Relaxed structures from a DFT study of atomic Ir adsorbed on Si-terminated IrSi(011) (axes b < a < c) precovered with 15.3 Si per nm²

They can include metastable forms and reference structures, such as a clean host or a free molecule. Learned potentials proposed many of the starting structures, and made any amorphous part.

A slab (Ir49Si72), relaxed in rev-vdW-DF2 with the first 48 atoms held:
121
Lattice="13.176 0 0 -5.5698 11.9409 0 0 0 25" pbc="T T F"
Si 6.923 2.416 6
Si -0.296 2.818 6
Si 2.237 5.401 6
Si 8.194 5.803 6
Si -2.449 8.386 6
Si 3.507 8.788 6
Si 6.04 11.371 6
Si -1.179 11.774 6
Ir 0.398 0.6 6.788
Ir 4.62 2.107 6.788
Ir 8.888 3.585 6.788
Ir -0.066 5.092 6.788
Ir 4.201 6.571 6.788
Ir 8.423 8.078 6.788
Ir -0.485 9.556 6.788
Ir 3.737 11.063 6.788
Ir 6.696 0.194 7.05
Ir 10.963 1.672 7.05
Ir 2.009 3.179 7.05
Ir 6.277 4.657 7.05
Ir -2.677 6.164 7.05
Ir 1.59 7.643 7.05
Ir 5.812 9.15 7.05
Ir -3.096 10.628 7.05
Si 2.703 0.961 7.837
Si 8.66 1.364 7.837
Si 11.193 3.947 7.837
Si 3.973 4.349 7.837
Si 6.506 6.932 7.837
Si -0.713 7.334 7.837
Si 1.82 9.917 7.837
Si 7.777 10.319 7.837
Si 12.434 0.724 8.916
Si 5.215 1.126 8.916
Si 7.747 3.709 8.916
Si 0.528 4.111 8.916
Si 3.061 6.694 8.916
Si 9.018 7.096 8.916
Si -1.625 9.68 8.916
Si 4.331 10.082 8.916
Ir 10.131 0.415 9.704
Ir 1.222 1.894 9.704
Ir 5.444 3.401 9.704
Ir 9.712 4.879 9.704
Ir 0.758 6.386 9.704
Ir 5.025 7.864 9.704
Ir -3.929 9.371 9.704
Ir 0.339 10.849 9.704
Ir 2.833 4.473 9.947
Ir 2.435 8.958 9.948
Ir 6.644 10.449 9.938
Ir 3.314 0.009 10.001
Ir 7.535 1.51 9.993
Ir -1.364 2.992 9.961
Ir 7.107 5.966 10.04
Ir -1.836 7.498 10.03
Si 3.498 2.306 10.7
Si 9.501 2.683 10.695
Si -1.193 5.282 10.673
Si 7.316 8.25 10.732
Si 0.171 8.63 10.695
Si -4.561 11.592 10.743
Si 4.805 5.612 10.815
Si 2.625 11.218 10.761
Si 0.135 1.983 11.811
Si 8.594 5.036 11.849
Si 1.429 5.409 11.776
Si 3.909 7.978 11.813
Si -0.805 10.955 11.83
Si 5.158 11.34 11.794
Si 6.08 2.498 11.861
Si -3.355 8.369 11.875
Ir 10.97 1.676 12.483
Ir 1.613 7.725 12.588
Ir 5.85 9.18 12.581
Ir -3.113 10.65 12.625
Ir 6.737 0.225 12.655
Ir 4.11 1.21 12.713
Ir -0.556 4.2 12.655
Ir 2.053 3.211 12.752
Ir -2.631 6.208 12.771
Ir -1.061 8.685 12.797
Ir 8.376 2.762 12.851
Ir 6.274 4.74 12.917
Ir 7.87 7.221 12.881
Ir 3.238 10.205 12.923
Ir 7.439 11.719 12.874
Ir 3.633 5.794 12.985
Si -0.275 6.456 13.437
Si 9.107 0.543 13.573
Si 1.889 0.882 13.639
Si 4.395 3.463 13.625
Si 10.424 3.868 13.56
Si 0.863 9.963 13.576
Si 5.581 7.022 13.718
Si 8.175 9.514 13.651
Si 11.88 1.345 14.677
Si 7.86 4.06 14.847
Si 1.986 6.734 14.759
Si 4.841 9.323 14.793
Si 0.624 2.783 14.877
Si 2.483 4.435 14.925
Si 9.326 5.963 14.874
Si 6.453 0.407 15.102
Si -3.032 10.633 15.092
Si 4.348 1.446 15.21
Si 2.522 8.963 15.172
Si -1.228 9.128 15.217
Si 6.562 10.894 15.17
Si 5.816 5.009 15.411
Ir 0.15 5.129 15.371
Si 8.418 1.752 15.514
Si 7.767 7.59 15.451
Si -1.682 6.736 15.551
Si 11.242 3.952 15.821
Si 2.198 0.893 16.053
Si 0.729 10.166 16.125
Si 5.561 7.266 16.206
Si 8.312 9.706 16.235
Si 4.203 3.555 16.268
Si 10.568 1.858 16.757

A slab (Ir49Si72), relaxed in rev-vdW-DF2 with the first 48 atoms held:
121
Lattice="13.176 0 0 -5.5698 11.9409 0 0 0 25" pbc="T T F"
Si 6.923 2.416 6
Si -0.296 2.818 6
Si 2.237 5.401 6
Si 8.194 5.803 6
Si -2.449 8.386 6
Si 3.507 8.788 6
Si 6.04 11.371 6
Si -1.179 11.774 6
Ir 0.398 0.6 6.788
Ir 4.62 2.107 6.788
Ir 8.888 3.585 6.788
Ir -0.066 5.092 6.788
Ir 4.201 6.571 6.788
Ir 8.423 8.078 6.788
Ir -0.485 9.556 6.788
Ir 3.737 11.063 6.788
Ir 6.696 0.194 7.05
Ir 10.963 1.672 7.05
Ir 2.009 3.179 7.05
Ir 6.277 4.657 7.05
Ir -2.677 6.164 7.05
Ir 1.59 7.643 7.05
Ir 5.812 9.15 7.05
Ir -3.096 10.628 7.05
Si 2.703 0.961 7.837
Si 8.66 1.364 7.837
Si 11.193 3.947 7.837
Si 3.973 4.349 7.837
Si 6.506 6.932 7.837
Si -0.713 7.334 7.837
Si 1.82 9.917 7.837
Si 7.777 10.319 7.837
Si 12.434 0.724 8.916
Si 5.215 1.126 8.916
Si 7.747 3.709 8.916
Si 0.528 4.111 8.916
Si 3.061 6.694 8.916
Si 9.018 7.096 8.916
Si -1.625 9.68 8.916
Si 4.331 10.082 8.916
Ir 10.131 0.415 9.704
Ir 1.222 1.894 9.704
Ir 5.444 3.401 9.704
Ir 9.712 4.879 9.704
Ir 0.758 6.386 9.704
Ir 5.025 7.864 9.704
Ir -3.929 9.371 9.704
Ir 0.339 10.849 9.704
Ir -1.366 2.988 9.882
Ir 3.323 0.022 10.014
Ir 7.521 1.499 10.004
Ir 2.818 4.489 9.966
Ir 7.104 5.963 10.029
Ir -1.833 7.48 9.995
Ir 2.43 8.946 9.967
Ir 6.66 10.464 9.972
Si 9.498 2.674 10.644
Si 3.466 2.324 10.717
Si -1.16 5.236 10.74
Si 7.306 8.254 10.718
Si 0.18 8.598 10.722
Si -4.544 11.626 10.734
Si 4.817 5.61 10.759
Si 2.611 11.221 10.763
Si 0.176 2.074 11.797
Si 8.51 4.939 11.822
Si 1.362 5.493 11.849
Si 3.894 7.972 11.821
Si -3.365 8.332 11.846
Si -0.801 10.986 11.834
Si 5.163 11.314 11.784
Si 6.029 2.448 11.859
Ir 11.032 1.715 12.321
Ir -2.711 6.105 12.577
Ir 5.841 9.148 12.59
Ir -3.118 10.629 12.589
Ir 6.689 0.206 12.705
Ir 4.044 1.237 12.738
Ir -1.094 8.69 12.745
Ir 8.32 2.632 12.792
Ir 1.991 3.291 12.846
Ir 3.647 5.755 12.817
Ir 7.858 7.161 12.802
Ir 1.646 7.751 12.752
Ir 6.266 4.673 12.872
Ir 3.255 10.24 12.858
Ir 7.431 11.682 12.869
Ir -0.594 4.358 12.977
Si 9.291 0.508 13.617
Si 10.342 3.716 13.552
Si 8.159 9.48 13.634
Si 0.866 9.956 13.588
Si 1.824 0.91 13.716
Si 4.34 3.485 13.661
Si -0.383 6.62 13.665
Si 5.573 6.938 13.658
Si 12.118 1.337 14.426
Si 7.964 4.105 14.787
Si 9.602 5.91 14.824
Si 0.468 3.167 14.867
Si 5.003 9.166 14.864
Si 1.878 6.796 15.01
Si -2.876 10.445 15.029
Si 6.376 0.391 15.101
Si 2.451 4.468 15.07
Si 2.652 8.996 15.084
Si 4.32 1.456 15.254
Si 7.934 7.492 15.329
Si -0.993 9.013 15.252
Si 5.881 4.949 15.371
Si 6.548 10.895 15.361
Si 8.202 1.835 15.453
Si -1.36 4.935 15.501
Ir 10.376 0.65 15.751
Si 2.291 0.616 16.049
Si 10.42 3.002 15.993
Si -0.223 6.913 16.169
Si 5.745 7.173 16.191
Si 8.411 9.6 16.17
Si 0.881 10.201 16.162
Si 4.251 3.572 16.308

A slab (Ir49Si72), relaxed in rev-vdW-DF2 with the first 48 atoms held:
121
Lattice="13.176 0 0 -5.5698 11.9409 0 0 0 25" pbc="T T F"
Si 6.923 2.416 6
Si -0.296 2.818 6
Si 2.237 5.401 6
Si 8.194 5.803 6
Si -2.449 8.386 6
Si 3.507 8.788 6
Si 6.04 11.371 6
Si -1.179 11.774 6
Ir 0.398 0.6 6.788
Ir 4.62 2.107 6.788
Ir 8.888 3.585 6.788
Ir -0.066 5.092 6.788
Ir 4.201 6.571 6.788
Ir 8.423 8.078 6.788
Ir -0.485 9.556 6.788
Ir 3.737 11.063 6.788
Ir 6.696 0.194 7.05
Ir 10.963 1.672 7.05
Ir 2.009 3.179 7.05
Ir 6.277 4.657 7.05
Ir -2.677 6.164 7.05
Ir 1.59 7.643 7.05
Ir 5.812 9.15 7.05
Ir -3.096 10.628 7.05
Si 2.703 0.961 7.837
Si 8.66 1.364 7.837
Si 11.193 3.947 7.837
Si 3.973 4.349 7.837
Si 6.506 6.932 7.837
Si -0.713 7.334 7.837
Si 1.82 9.917 7.837
Si 7.777 10.319 7.837
Si 12.434 0.724 8.916
Si 5.215 1.126 8.916
Si 7.747 3.709 8.916
Si 0.528 4.111 8.916
Si 3.061 6.694 8.916
Si 9.018 7.096 8.916
Si -1.625 9.68 8.916
Si 4.331 10.082 8.916
Ir 10.131 0.415 9.704
Ir 1.222 1.894 9.704
Ir 5.444 3.401 9.704
Ir 9.712 4.879 9.704
Ir 0.758 6.386 9.704
Ir 5.025 7.864 9.704
Ir -3.929 9.371 9.704
Ir 0.339 10.849 9.704
Ir -1.363 2.987 9.903
Ir 3.327 0.016 10.008
Ir 7.522 1.505 10.013
Ir 2.822 4.481 9.955
Ir 7.101 5.977 10.007
Ir -1.834 7.476 9.988
Ir 2.445 8.956 9.985
Ir 6.639 10.458 9.997
Si 9.525 2.658 10.642
Si 3.462 2.311 10.727
Si -1.153 5.24 10.716
Si 7.265 8.267 10.725
Si 0.183 8.595 10.713
Si 2.613 11.244 10.709
Si -4.53 11.616 10.72
Si 4.796 5.629 10.77
Si 0.164 2.025 11.809
Si 6.024 2.365 11.84
Si 8.486 4.939 11.802
Si 1.352 5.422 11.84
Si -3.365 8.314 11.812
Si -0.781 10.947 11.845
Si 5.155 11.303 11.797
Si 3.965 7.964 11.879
Ir 11.01 1.68 12.41
Ir -2.709 6.099 12.544
Ir 6.229 4.64 12.641
Ir -3.098 10.584 12.562
Ir 6.726 0.164 12.736
Ir 4.069 1.191 12.743
Ir 8.29 2.628 12.718
Ir 7.835 7.144 12.749
Ir 1.616 7.664 12.685
Ir -1.087 8.637 12.741
Ir 3.198 10.142 12.744
Ir 2.023 3.232 12.827
Ir 7.471 11.683 12.849
Ir -0.601 4.272 12.912
Ir 3.641 5.743 12.869
Ir 5.851 9.208 12.877
Si 10.277 3.803 13.37
Si 4.391 3.46 13.62
Si -0.39 6.531 13.639
Si 8.228 9.405 13.612
Si 0.88 9.865 13.614
Si 9.171 0.498 13.655
Si 1.834 0.876 13.692
Si 5.559 6.926 13.776
Si 12.112 1.324 14.504
Si 0.52 3.129 14.838
Si 4.505 10.036 14.76
Si 9.817 5.765 14.869
Si 1.991 6.673 14.883
Si -2.847 10.282 14.989
Si 6.473 0.283 15.117
Si 8.459 3.531 15.067
Si 2.586 4.364 15.091
Si 6.342 4.627 15.097
Si 6.783 10.781 15.14
Si 4.429 1.365 15.241
Si -0.994 8.839 15.249
Si 7.991 7.277 15.255
Si 2.608 8.86 15.31
Si -1.297 4.667 15.567
Ir 10.438 0.274 15.722
Si 2.41 0.466 15.966
Si -0.151 6.711 16.085
Si 5.898 6.699 16.13
Si 8.336 1.339 16.191
Si 4.538 3.488 16.18
Si 8.466 9.392 16.158
Si 0.794 10.097 16.183
Si 10.384 2.651 16.517

A slab (Ir49Si72), relaxed in rev-vdW-DF2 with the first 48 atoms held:
121
Lattice="13.176 0 0 -5.5698 11.9409 0 0 0 25" pbc="T T F"
Si 6.923 2.416 6
Si -0.296 2.818 6
Si 2.237 5.401 6
Si 8.194 5.803 6
Si -2.449 8.386 6
Si 3.507 8.788 6
Si 6.04 11.371 6
Si -1.179 11.774 6
Ir 0.398 0.6 6.788
Ir 4.62 2.107 6.788
Ir 8.888 3.585 6.788
Ir -0.066 5.092 6.788
Ir 4.201 6.571 6.788
Ir 8.423 8.078 6.788
Ir -0.485 9.556 6.788
Ir 3.737 11.063 6.788
Ir 6.696 0.194 7.05
Ir 10.963 1.672 7.05
Ir 2.009 3.179 7.05
Ir 6.277 4.657 7.05
Ir -2.677 6.164 7.05
Ir 1.59 7.643 7.05
Ir 5.812 9.15 7.05
Ir -3.096 10.628 7.05
Si 2.703 0.961 7.837
Si 8.66 1.364 7.837
Si 11.193 3.947 7.837
Si 3.973 4.349 7.837
Si 6.506 6.932 7.837
Si -0.713 7.334 7.837
Si 1.82 9.917 7.837
Si 7.777 10.319 7.837
Si 12.434 0.724 8.916
Si 5.215 1.126 8.916
Si 7.747 3.709 8.916
Si 0.528 4.111 8.916
Si 3.061 6.694 8.916
Si 9.018 7.096 8.916
Si -1.625 9.68 8.916
Si 4.331 10.082 8.916
Ir 10.131 0.415 9.704
Ir 1.222 1.894 9.704
Ir 5.444 3.401 9.704
Ir 9.712 4.879 9.704
Ir 0.758 6.386 9.704
Ir 5.025 7.864 9.704
Ir -3.929 9.371 9.704
Ir 0.339 10.849 9.704
Ir -1.368 2.981 9.947
Ir 2.43 8.956 9.936
Ir 6.646 10.461 9.945
Ir 3.321 0.012 10.002
Ir 7.533 1.506 10.007
Ir 2.832 4.486 9.966
Ir 7.103 5.964 10.03
Ir -1.839 7.487 10.004
Si 3.489 2.305 10.704
Si 9.52 2.66 10.685
Si -1.183 5.267 10.683
Si 7.311 8.26 10.711
Si 0.156 8.632 10.696
Si -4.548 11.598 10.732
Si 4.804 5.628 10.786
Si 2.623 11.21 10.774
Si 0.135 1.991 11.808
Si 8.535 4.973 11.819
Si 1.372 5.411 11.802
Si 3.893 7.987 11.812
Si -0.797 10.947 11.84
Si 5.154 11.347 11.801
Si 6.045 2.457 11.85
Si -3.344 8.338 11.864
Ir 10.983 1.669 12.526
Ir 1.588 7.711 12.547
Ir 5.851 9.176 12.569
Ir -3.105 10.63 12.59
Ir 6.72 0.201 12.699
Ir 4.086 1.201 12.725
Ir 2.057 3.216 12.745
Ir -0.559 4.206 12.746
Ir -2.674 6.11 12.651
Ir 8.315 2.709 12.776
Ir 7.87 7.19 12.805
Ir -1.079 8.652 12.794
Ir 7.451 11.707 12.85
Ir 6.238 4.729 12.852
Ir 3.616 5.791 12.943
Ir 3.246 10.204 12.933
Si 9.122 0.538 13.592
Si 4.384 3.454 13.628
Si 10.396 3.802 13.609
Si -0.386 6.493 13.581
Si 8.182 9.499 13.627
Si 0.871 9.922 13.591
Si 1.849 0.891 13.701
Si 5.585 7.012 13.676
Si 12.015 1.312 14.702
Si 0.466 3.043 14.696
Si 7.837 4.172 14.721
Si 2.077 6.805 14.701
Si 9.45 5.942 14.836
Si 4.931 9.346 14.804
Si 2.493 4.441 14.93
Si -2.887 10.537 15.048
Si 6.438 0.409 15.129
Si 4.346 1.431 15.23
Si 2.61 9.021 15.207
Si 6.657 10.924 15.236
Si -1.117 9.007 15.253
Si 8.305 1.89 15.392
Si 5.791 5.018 15.383
Si 7.869 7.556 15.368
Ir 0.285 5.349 15.5
Si 10.51 2.831 15.905
Si 2.263 0.716 16.056
Si 5.659 7.275 16.158
Si 8.428 9.653 16.187
Si 0.79 10.183 16.154
Si 4.207 3.553 16.264
Si -2.018 5.049 16.297
Si -0.74 7.081 16.703

A slab (Ir48Si72), relaxed in rev-vdW-DF2 with the first 48 atoms held:
120
Lattice="13.176 0 0 -5.5698 11.9409 0 0 0 25" pbc="T T F"
Si 6.923 2.416 6
Si -0.296 2.818 6
Si 2.237 5.401 6
Si 8.194 5.803 6
Si -2.449 8.386 6
Si 3.507 8.788 6
Si 6.04 11.371 6
Si -1.179 11.774 6
Ir 0.398 0.6 6.788
Ir 4.62 2.107 6.788
Ir 8.888 3.585 6.788
Ir -0.066 5.092 6.788
Ir 4.201 6.571 6.788
Ir 8.423 8.078 6.788
Ir -0.485 9.556 6.788
Ir 3.737 11.063 6.788
Ir 6.696 0.194 7.05
Ir 10.963 1.672 7.05
Ir 2.009 3.179 7.05
Ir 6.277 4.657 7.05
Ir -2.677 6.164 7.05
Ir 1.59 7.643 7.05
Ir 5.812 9.15 7.05
Ir -3.096 10.628 7.05
Si 2.703 0.961 7.837
Si 8.66 1.364 7.837
Si 11.193 3.947 7.837
Si 3.973 4.349 7.837
Si 6.506 6.932 7.837
Si -0.713 7.334 7.837
Si 1.82 9.917 7.837
Si 7.777 10.319 7.837
Si 12.434 0.724 8.916
Si 5.215 1.126 8.916
Si 7.747 3.709 8.916
Si 0.528 4.111 8.916
Si 3.061 6.694 8.916
Si 9.018 7.096 8.916
Si -1.625 9.68 8.916
Si 4.331 10.082 8.916
Ir 10.131 0.415 9.704
Ir 1.222 1.894 9.704
Ir 5.444 3.401 9.704
Ir 9.712 4.879 9.704
Ir 0.758 6.386 9.704
Ir 5.025 7.864 9.704
Ir -3.929 9.371 9.704
Ir 0.339 10.849 9.704
Ir 2.827 4.49 9.929
Ir 6.645 10.458 9.944
Ir 3.316 0.011 10.008
Ir 7.53 1.502 10.004
Ir -1.36 2.992 9.958
Ir 7.101 5.96 10.031
Ir -1.839 7.501 10.002
Ir 2.428 8.941 9.965
Si -1.19 5.297 10.649
Si 3.483 2.314 10.707
Si 9.517 2.654 10.678
Si 7.305 8.26 10.705
Si 0.184 8.597 10.728
Si -4.558 11.598 10.738
Si 4.802 5.619 10.755
Si 2.616 11.211 10.77
Si 0.15 1.98 11.815
Si 8.505 4.943 11.817
Si 1.358 5.454 11.827
Si 3.886 7.991 11.823
Si -0.81 10.944 11.83
Si 5.157 11.334 11.797
Si 6.031 2.442 11.855
Si -3.359 8.329 11.851
Ir 10.973 1.649 12.501
Ir -0.591 4.135 12.645
Ir -2.702 6.084 12.605
Ir 5.863 9.183 12.582
Ir -3.118 10.616 12.591
Ir 6.7 0.181 12.692
Ir 4.08 1.193 12.725
Ir 2.079 3.235 12.663
Ir 8.297 2.676 12.767
Ir 3.643 5.781 12.828
Ir 7.859 7.168 12.785
Ir 1.619 7.702 12.758
Ir -1.092 8.649 12.752
Ir 6.243 4.698 12.866
Ir 3.251 10.209 12.904
Ir 7.459 11.73 12.883
Si 9.132 0.524 13.581
Si 4.329 3.472 13.615
Si 10.38 3.759 13.586
Si -0.461 6.438 13.597
Si 5.577 6.983 13.645
Si 8.174 9.484 13.622
Si 0.849 9.921 13.587
Si 1.817 0.994 13.69
Si 12.074 1.339 14.675
Si 7.832 4.14 14.736
Si 4.953 9.282 14.821
Si 0.011 3.52 14.898
Si 2.261 4.274 14.931
Si 9.564 5.854 14.859
Si 1.899 6.668 14.956
Si -2.856 10.411 15.014
Si 6.471 0.372 15.118
Si 2.608 8.909 15.085
Si 4.417 1.447 15.22
Si -0.992 8.982 15.25
Si 6.665 10.897 15.243
Si 7.924 7.48 15.307
Si 8.278 1.861 15.391
Si 5.752 5.004 15.365
Si 10.491 2.724 15.937
Si 2.379 0.609 15.97
Si -0.282 6.781 16.013
Si -1.714 4.881 16.122
Si 4.122 3.563 16.222
Si 5.715 7.246 16.151
Si 8.438 9.578 16.165
Si 0.874 10.164 16.152
